First-principles data

formula  space group  method  cell volume per atom [Å³/atom]
Rb2In2As2O  C2/m  optB88-vdW  28.2